Calculated properties

Hf(NMe2)4 adsorbed on AlN(0001), with OH on three in four of the top Al atoms and H2O on the rest (coverage 1.00 per nm², intact) was studied in r2SCAN+rVV10 (remark: the slab has an unscreened polarization field; the surface is metastable, as it has a lower form; at best metastable, as a reacted form is lower in r2SCAN+rVV10), where its Bader charge on the adsorbate (net, positive for electron loss) equals 0.12 e and its ΔE_vac on adsorption equals -0.15 eV.

Within rev-vdW-DF2, TiF4 adsorbed on Al-terminated γ-TiAl(110) precovered with 17.5 Al per nm² (1.37 nm² cell) is found to have a Bader charge on the adsorbate (net) of -2.10 e, an adsorbate-induced work function change of -0.05 eV and a largest harmonic frequency of the adsorbed species of 461 1/cm.

Within r2SCAN+rVV10, H2O2 adsorbed at the bare (001) face of monoclinic HfO2 (coverage 0.95 per nm², intact) (remark: the surface is metastable, as it has a lower form; at best metastable, as a reacted form is lower in r2SCAN+rVV10; a bond of the surface opens) is found to have a Bader charge on the adsorbate (net, positive for electron loss) of -0.01 e and a ΔE_vac on adsorption of -0.25 eV.

Ir(100) with adsorbed cyclo-C(CH2CH2)CHCHCHCH was studied in rev-vdW-DF2, where its Bader charge on the adsorbate (net) equals -0.23 e, its ΔΦ_ads at an area of 1.19 nm² per adsorbate equals -1.10 eV and its largest harmonic frequency of the adsorbed species equals 3063 1/cm.

CHNH2 adsorbed on Al/Cu-terminated θ-CuAl2(101) was studied in rev-vdW-DF2, where its Bader charge on the adsorbate (net) equals -1.13 e, its ΔΦ_ads at an area of 1.41 nm² per adsorbate equals -0.36 eV and its largest harmonic frequency of the adsorbed species equals 3316 1/cm.

HCHO/NbSi2(10-12) (Si-terminated, Si precoverage 15.6 nm⁻²) (1.53 nm² cell) was studied in rev-vdW-DF2 (remark: the surface itself rearranges; the layer rearranges into a lower form than its reference; an adsorbed state may be short-lived; the layer has a lower arrangement that the search missed; the layer is metastable), where its Bader charge on the adsorbate (net) equals -1.35 e, its adsorbate-induced work function change equals -0.25 eV and its largest harmonic frequency of the adsorbed species equals 2988 1/cm.

Within rev-vdW-DF2, CH3CN on the Si-terminated (111) surface of CoSi2 precovered with 2.7 Co/nm² (1.12 nm² cell) is found to have a Bader charge on the adsorbate (net) of -0.99 e, an adsorbate-induced work function change of -0.50 eV and a largest harmonic frequency of the adsorbed species of 3033 1/cm.

Ru(EtCp)2 adsorbed on bare cubic TaN(100), distorted (coverage 0.65 per nm², intact) was studied in r2SCAN+rVV10 (remark: a lower magnetic state wasn't used; partly dissociated, with a bond stretched by over 18%; the thin slab distorts; the surface is metastable, as it has a lower form; a bond of the surface opens), where its Bader charge on the adsorbate (net, positive for electron loss) equals -1.18 e and its work function shift upon adsorption equals -0.17 eV.